CaRhO3 (I4/m) by DFT (r2SCAN) -> heat of formation -1.91 eV/atom
Ru2TaGe (I4/mmm, #139) by DFT (r2SCAN) -> heat of formation -0.36 eV/atom
BiCuCl4 (I4_1/a, #88) by DFT (r2SCAN) -> heat of formation -0.94 eV/atom
Be6W5O20(O2)2 (P-4, #81) by DFT (r2SCAN) -> heat of formation -2.18 eV/atom
Hg11MoTe4S8 (P1, #1) by r2SCAN+rVV10 -> heat of formation -0.12 eV/atom
Ca2Co3O8 (P-1) by r2SCAN+U -> heat of formation -1.74 eV/atom
BaSi4O9 (C2/m, #12) by PBE0 -> heat of formation -2.99 eV/atom
HfW2O2Se4 (P-3m1, #164) by r2SCAN+rVV10 -> heat of formation -1.59 eV/atom
Pt3InN (Pm-3m, #221) by DFT (r2SCAN) -> heat of formation 0.33 eV/atom
Ti8Al2Sn3N4 (Pm, #6) by DFT (r2SCAN) -> heat of formation -1.14 eV/atom
platinum(II) sulfate (C2/c, #15) by DFT (r2SCAN) -> heat of formation -0.96 eV/atom
Cs2NaGdH4F2 (I4/mmm) by r2SCAN+rVV10 -> heat of formation -1.45 eV/atom
cuprous oxide (Pn-3m, #224) by DFT (r2SCAN) -> heat of formation -0.49 eV/atom [experiment: formation enthalpy = -168.6 kJ/mol (cubic)]
Sr11P6O2 (C2, #5) by DFT (r2SCAN) -> heat of formation -1.59 eV/atom
SrRh2As2 (I4/mmm, #139) by DFT (r2SCAN) -> heat of formation -0.89 eV/atom
Li4NiSn4O12 (I2_12_12_1, #24) by DFT (r2SCAN) -> heat of formation -1.79 eV/atom
Cs2Ba2HfNb2O10 (Fmm2, #42) by DFT (r2SCAN) -> heat of formation -3.08 eV/atom
ZnBeSc(PO4)F4 (I-4m2, #119) by DFT (r2SCAN) -> heat of formation -3.07 eV/atom
TlIn2GaO5 (P6_3/mmc, #194) by DFT (r2SCAN) -> heat of formation -1.67 eV/atom
LuNiB4 (Pbam, #55) by DFT (r2SCAN) -> heat of formation -0.59 eV/atom
Nb3N5 (Cmcm) by DFT (r2SCAN) -> heat of formation -1.07 eV/atom
Ca7PbO8 (Fm-3m, #225) by DFT (r2SCAN) -> heat of formation -2.93 eV/atom
Cs3BiS3 (P213) by r2SCAN+rVV10 -> heat of formation -1.16 eV/atom
TaW2B2 (P4/mbm, #127) by DFT (r2SCAN) -> heat of formation -0.40 eV/atom